Calculated properties

| Crystal | Space group | Case | Theory | Remark | Result |
|---|---|---|---|---|---|
| Ir | Fm-3m | Ti-H pair (Ti on Ir's site and interstitial H), 108-site supercell, 2.04 Å apart, sharing 4 host neighbours, H beside 5 Ir | RPBE on rescaled r2SCAN geometries | not checked against measurements | E_bind (> 0 attractive, < 0 repulsive) 0.147 eV |
| one Re atom on unsupported monolayer hexagonal BN containing a Stone-Wales defect | - | - | rev-vdW-DF2 on r2SCAN+rVV10 geometries | the same calculation in r2SCAN+rVV10 missed its lab check; a site away from the opening is lower | −ΔE_ads at the most stable site, relative to the free atom 2.88 eV; energy of the lowest-energy site referenced to the adatom on the pristine sheet -2.70 eV |
| Rh | Fm-3m | C-O pair (interstitial C and interstitial O), 108-site supercell, 4.15 Å apart, sharing no host neighbours, C beside 6 Rh, O beside 4 Rh | r2SCAN | not checked against measurements; may not be converged with the cell's size | E_bind (> 0 attractive, < 0 repulsive) 0.023 eV |
| molybdenum (Mo) | No. 229 | Al-S pair (Al on Mo's site and S on Mo's site), supercell of 108 sites, pair distance 4.62 Å, ideal sites 4.46 Å apart, 2 shared host neighbours | PBEsol on rescaled r2SCAN geometries | the same calculation in r2SCAN missed its lab check on indium's pairs in Cu and Ag; may not be converged with the k-mesh | E_bind (> 0 attractive, < 0 repulsive) -0.001 eV |
| ruthenium (Ru) | No. 194 | Cl-O pair (Cl off-centre on a vacant Ru site and interstitial O), pair at 2.18 Å in a cell of 96 lattice sites, no bridging host atoms, 3 Ru in the first shell of Cl, 3 in that of O | PBEsol on rescaled r2SCAN geometries | not checked against measurements; may include binding to the vacancy beside Cl; the interaction reaches far, so further shells and periodic images may matter | E_bind (> 0 attractive, < 0 repulsive) 1.502 eV |
| aluminum (Al) | No. 225 | O-S pair (interstitial O and S off-centre on a vacant Al site), pair at 2.79 Å in a cell of 108 lattice sites, no bridging host atoms, 3 Al in the first shell of O, 3 in that of S | PBEsol on rescaled r2SCAN geometries | not checked against measurements; may include binding to the vacancy beside S | E_bind (> 0 attractive, < 0 repulsive) 0.034 eV |
| CuAl2 | I4/mcm | Mn-Mn pair (Mn on Cu's site), θ phase structure, 96-site supercell | r2SCAN | not checked against measurements; the functionals find different magnetic states | E_b of the most stable configuration found (E_b > 0 for attraction) 0.212 eV |
| Cu | Fm-3m | Rh-H pair (Rh on Cu's site and interstitial H), 108-site supercell, 1.67 Å apart, sharing 3 host neighbours, H beside 3 Cu | RPBE on rescaled r2SCAN geometries | not checked against measurements | E_bind (> 0 attractive, < 0 repulsive) 0.077 eV |